First-principles data

* reaction Ti(N(CH3)2)2Cl2* + H* → Ti(N(CH3)2)Cl2* + HN(CH3)2* on Al-terminated Al3Ti(110): rev-vdW-DF2 (remark: this method missed its lab check) activation barrier from reactants adsorbed at infinite separation 1.28 eV
* ligand-elimination step Ru(C2H5)* + H* → Ru* + C2H6* on Ru(10-15): rev-vdW-DF2 stretched Ru-C bond length in the TS geometry (bond breaking) 2.85 Å, carbon-hydrogen distance in the activated complex (bond being formed) 1.45 Å, rigid-slab imaginary frequency at the first-order saddle point, given as a positive number 857 cm^-1, net QTAIM charge on the adsorbate in the transition state -0.15 e, zero-point energy correction to the forward activation energy 0.02 eV
* elementary step CH2CCHCCH* → CH2CCHCC* + H* at the Al/Rh-terminated (110) surface of RhAl: rev-vdW-DF2 (remark: not checked against measurements) ΔE_rxn (species adsorbed separately) 0.51 eV
* Σ41 (910)[001] symmetric tilt grain boundary in bcc Ta: LAK + Landauer transport (remark: the same calculation in r2SCAN missed its lab check; a lower structure may exist) ASR (area-specific resistance) 0.427 fΩ m², mean electron reflectivity 41.9 %, Landauer conductance per unit area 0.9830 ×10¹⁵ S/m²
* a free-standing (011) film of 8 cation layers cut from polar orthorhombic (Pca21) HfO2, polar axis c, with 1 H2O taken up on each face per 37 Å² cell: r²SCAN+rVV10 (remark: not checked against measurements; sensitive to the arrangement of H; the k-mesh can miss a band edge) ionisation energy of the positively polarised face 4.95 eV, IE of the P⁻ face 7.34 eV, E_vac − E_CBM at the positive polar face 1.81 eV, Eea (negatively polarised face) 4.20 eV, calculated band gap Eg (counting any surface states) 3.14 eV
* w-aluminium nitride, arsenic replacing aluminum (As_Al), charge -3, spin 1/2, about C1 symmetry, nucleus: N with 4 Al at 1.86 to 1.94 Å, 3.17 Å from the atom with the most spin: DD-PBE0 on HSE06 geometries (remark: this charge is never the stable one) isotropic ¹⁴N hfcc 19.4 MHz, ¹⁴N anisotropic hyperfine constant b (A∥ = a + 2b) 1.89 MHz, quadrupolar coupling constant CQ for nitrogen-14 -0.19 MHz, Voronoi spin population of the atom 0.049 electrons
* the gas-phase dissociative ionization e⁻ + PdCpF → PdCp⁺ + F + 2 e⁻: r²SCAN-D4//ωB97X-D3(BJ) (remark: not checked against measurements; a ground state's spin is unsure) thermochemical onset at 0 K 10.86 eV
* an isolated pair of neutral Mg and Ar atoms, lowest electronic state found, relative to the separate atoms: scalar-relativistic MP2 (remark: not checked against measurements) interatomic potential at 0.125 Å 10898.6 eV, interatomic potential at 0.15 Å 7987.0 eV, interatomic potential at 0.2 Å 4641.5 eV, interatomic potential at 0.25 Å 2917.8 eV, interatomic potential at 0.3 Å 1966.2 eV, interatomic potential at 0.35 Å 1407.8 eV
* diamond cubic elemental silicon, substitutional gold next to substitutional carbon (Au_Si–C_Si), charge 0, spin 1/2, about Cs symmetry, nucleus: Si with 4 Si at 2.35 to 2.38 Å, 7.63 Å from the atom with the most spin, mean of 2 alike: DD-PBE0 on HSE06 geometries (remark: the isotropic part lacks core polarization) Si-29 contact hyperfine constant -11.5 MHz, ²⁹Si dipolar hyperfine coupling T (A∥ = a_iso + 2T) -2.08 MHz
* beta-Ga2O3 (C2/m), Li on Ga's site next to interstitial H, charge +1, at a 4-fold site of Ga, Cs symmetry, local vibrational mode: the highest of 2 found about its light atoms, mainly a stretch of O-H: RPBE at r²SCAN's lattice (remark: further local modes may be missing) harmonic vibrational frequency 3583 cm^-1
* the gas-phase dissociative ionization e⁻ + CH3F → CH2F⁺ + H + 2 e⁻: CCSD(T)//ωB97X-D3(BJ) thermochemical onset at 0 K 13.28 eV
* scandium–zinc neutral-atom pair in isolation, lowest-energy state found, with respect to the isolated atoms: scalar-relativistic Hartree-Fock (remark: not checked against measurements) interatomic potential at 1.8 Å 6.108 eV, interatomic potential at 2 Å 3.576 eV, interatomic potential at 2.2 Å 2.155 eV, interatomic potential at 2.4 Å 1.389 eV, interatomic potential at 2.6 Å 1.001 eV
* alpha-aluminum(III) oxide, carbon replacing aluminum (C_Al), charge -1, C3 symmetry, local vibrational mode: the only one found about its light atoms: HSE06 at r²SCAN's lattice (remark: its lab check passed, but had no case like this; further local modes may be missing) harmonic vibrational frequency 1008 cm^-1
* perovskite SrTiO3 with 1 Sc for Ti and 1 F for O in 8 formula units, lowest arrangement found, stress-free, space group Cm, pseudocubic axes a ≤ b ≤ c: DFT (LDA) (remark: not checked against measurements) unit-cell dimension a 3.873 Å, b lattice parameter 3.875 Å, c 3.875 Å, volume per formula unit 58.16 Å^3, mean octahedron–anion–octahedron bond angle 168.0 deg, greatest deviation of any interaxial angle from 90° 0.2 deg
* •C≡Si3 defect near the SiO2/4H-SiC(1-100) interface, site 1.4 Å into 4H-SiC from slab interface 2: hybrid DFT (HSE06) (remark: one site in one model; shallow levels aren't counted) stable charge state q at EF = EV (4H-SiC) 0.00 e, lowest-formation-energy charge state at the 4H-SiC conduction band minimum -1 e
* reaction MoO(OH)I2* + H* → MoOI2* + H2O* on the Mo(111) surface: RPBE//rev-vdW-DF2 (remark: this method puts whole depositions too far uphill; a bond is so stretched that an adsorbate may be little more than its pieces) ΔE_rxn (species adsorbed separately) 1.00 eV
* germanium (space group Fd-3m) substitutionally doped with arsenic to 3.4×10²⁰ atoms/cm³ (0.781 atomic percent), neutral dopants arranged periodically, fixed undoped r2SCAN cell, without spin-orbit interaction, Ec evaluated at L: HSE06 on r²SCAN geometries (remark: not checked against measurements) CBM-referenced Gamma-valley energy of the dopant-free host -0.041 eV, Gamma-valley energy shift with respect to the CB edge due to doping -0.021 eV, energy separation of the Δ valley at 0.81 ΓX from the conduction band edge in the undoped material 0.322 eV, shift in CB valley position relative to EC after doping, at 0.81 of the distance from the zone center to X 0.014 eV
* gaseous Mo(NtBu)Me, name: (tert-butylimido)(methyl)molybdenum: ωB97M-V//ωB97X-D3(BJ) (remark: not checked against measurements) ionisation energy (vertical) 7.20 eV, adiabatic ionization potential 6.38 eV, vertical electron affinity 0.85 eV, adiabatic electron affinity 0.94 eV, vertical detachment energy of the anion 0.95 eV
* diamond-cubic germanium, substitutional rhenium (Re_Ge), total magnetic moment 1 μB for q = 0 and 0 μB for q = -1: DD-r²SCAN (remark: such values missed their lab check) vertical optical emission energy, conduction band to defect, charge 0 before capture 0.58 eV, vertical defect-to-conduction-band transition energy, initial charge -1 0.68 eV, vertical photoionization energy for hole emission from charge state 0 0.12 eV
* O out-diffusion at the Al/Sc-terminated Al3Sc(111) surface, 10.3 O/nm² adlayer (9 per cell), initial state: weakest-bound atom at its most stable site up to 2.15 Å deep, final state: at its most stable surface site, others adsorbed throughout: r²SCAN+rVV10 on rescaled rev-vdW-DF2 geometries (remark: not checked against measurements; the layer reconstructs the surface, and other reconstructions may be lower) overall energy barrier without zero-point correction 2.06 eV
* Ni(CH3N(CH3)CH2C(CH3)O)(dmap) adsorbed on Ni-terminated δ-Ni2Si(100) (axes b < a < c), dmap: 1-dimethylamino-2-propoxide: rev-vdW-DF2 length of the longest C-C bond within the adsorbed species 1.53 Å, nickel–oxygen bond length in the adsorbate 2.15 Å, d_max(C-O) within the adsorbate 1.44 Å, d_max(C-N) within the adsorbate 1.49 Å, nickel–nitrogen bond length in the adsorbate 2.08 Å
* gaseous CuCl(OH), name: chloro(hydroxo)copper: ωB97M-V without VV10//ωB97X-D3(BJ) (remark: not checked against measurements) electronic contribution to the mean static polarizability 8.08 Å^3
* dissociative ionization of gaseous ReH3 into ReH2 + H⁺ + 2 e⁻ by electron impact: CCSD(T)//ωB97X-D3(BJ) (remark: not checked against measurements; a ground state's spin is unsure) thermochemical onset at 0 K 16.17 eV
* Ge dangling bond backed by two Ge atoms and one Si atom near the interface of SiO2 on Si0.25Ge0.75(001) at its own lattice constant, at a depth of 0.5 Å in the Si0.25Ge0.75 from interface 2: hybrid DFT (HSE06) (remark: one site in one model; one charge is only metastable; this method failed its lab check on Si and SiC) defect transition level (+1/0) above EV of Si0.25Ge0.75 -0.40 eV, EC − Et (+1/0, Si0.25Ge0.75) 1.23 eV, +1/0 trap level above the valence band edge of amorphous SiO2 3.98 eV, EC − Et (+1/0, a-SiO2) 3.49 eV